Calculated properties

Task: estimate the HSE06 result for V$_{2}$Ni$_{8}$AlGa (P-1).
Answer: volume 11 Å³ per atom

Q: What does PET-OMat-S (machine-learned potential) give for Ti$_{3}$Co$_{2}$ (P4/mmm) (remark: without LO-TO splitting)?
A: The top optical phonon is 309 cm⁻¹.

Task: estimate the SCAN result for a neutral Pd-site vacancy (VPd) in PdNi$_{2}$Ge$_{2}$Si (P4mm) (24-atom host supercell).
Answer: density of states within about 0.4 eV of the Fermi level 0.458 states/eV per atom

Task: estimate the PBEsol result for a neutral Tl interstitial in AgTlSnF6 (P312) (27-atom cell).
Answer: net spin moment of the cell 0.998 μB and largest spin moment on one atom 0.179 μB